| Crystal | Symmetry | System | Method | Remark | Result |
|---|---|---|---|---|---|
| orthorhombic ZnSbF7 | Imma | p-type carriers | HSE06 + SOC | - | thermopower at 600 K for a doping level of 1e+18 cm⁻³ 692 μV/K; thermopower at 600 K for a doping level of 1e+19 cm⁻³ 494 μV/K; thermopower at 600 K for a doping level of 1e+20 cm⁻³ 299 μV/K; thermopower at 600 K for a doping level of 1e+21 cm⁻³ 121 μV/K |
| rhombohedral MoTeO6 | R-3 | p-type carriers | HSE06 + SOC | - | thermopower at 600 K for a doping level of 1e+18 cm⁻³ 811 μV/K; thermopower at 600 K for a doping level of 1e+19 cm⁻³ 613 μV/K; thermopower at 600 K for a doping level of 1e+20 cm⁻³ 415 μV/K; thermopower at 600 K for a doping level of 1e+21 cm⁻³ 219 μV/K |
| BeAs2 | C2/c | electrons | HSE06 + SOC | - | thermopower at 600 K for a doping level of 1e+18 cm⁻³ -612 μV/K; thermopower at 600 K for a doping level of 1e+19 cm⁻³ -414 μV/K; thermopower at 600 K for a doping level of 1e+20 cm⁻³ -224 μV/K; thermopower at 600 K for a doping level of 1e+21 cm⁻³ -81 μV/K |
| α-zinc borate phosphate | - | p-type carriers | HSE06 + SOC | - | thermopower at 600 K for a doping level of 1e+18 cm⁻³ 751 μV/K; thermopower at 600 K for a doping level of 1e+19 cm⁻³ 552 μV/K; thermopower at 600 K for a doping level of 1e+20 cm⁻³ 354 μV/K; thermopower at 600 K for a doping level of 1e+21 cm⁻³ 160 μV/K |
| trigonal Zn4CdTe5 | P3m1 | p-type carriers | r²SCAN + SOC | - | thermopower at 600 K for a doping level of 1e+18 cm⁻³ 431 μV/K; thermopower at 600 K for a doping level of 1e+19 cm⁻³ 240 μV/K; thermopower at 600 K for a doping level of 1e+20 cm⁻³ 109 μV/K |
| cubic NbCsN2 | Fd-3m | negative charge carriers (e⁻) | HSE06 + SOC | - | thermopower at 600 K for a doping level of 1e+18 cm⁻³ -540 μV/K; thermopower at 600 K for a doping level of 1e+19 cm⁻³ -344 μV/K; thermopower at 600 K for a doping level of 1e+20 cm⁻³ -166 μV/K; thermopower at 600 K for a doping level of 1e+21 cm⁻³ -75 μV/K |
| tetragonal CdCuAgGeSe4 | I-4 | p-type carriers | r²SCAN + SOC | The undoped crystal's own electrons and holes change the coefficient by 10 μV/K or more up to 10¹⁸ per cm³ at 300 K, up to 10¹⁹ at 600 K and up to 10²⁰ at 900 K, and the second set's often at heavier doping and lower temperature too. Those values, of which some even have their sign reversed, hang on the gap, and on giving electrons and holes the same relaxation time. r2SCAN usually makes a gap too narrow. HSE06 gives these bands a gap of 0.76 eV | thermopower at 600 K for a doping level of 1e+18 cm⁻³ -85 μV/K; thermopower at 600 K for a doping level of 1e+19 cm⁻³ 168 μV/K; thermopower at 600 K for a doping level of 1e+20 cm⁻³ 260 μV/K; thermopower at 600 K for a doping level of 1e+21 cm⁻³ 121 μV/K |
| cubic AlPtTa | F-43m | p-type carriers | HSE06 + SOC | - | thermopower at 600 K for a doping level of 1e+18 cm⁻³ 663 μV/K; thermopower at 600 K for a doping level of 1e+19 cm⁻³ 465 μV/K; thermopower at 600 K for a doping level of 1e+20 cm⁻³ 269 μV/K; thermopower at 600 K for a doping level of 1e+21 cm⁻³ 91 μV/K |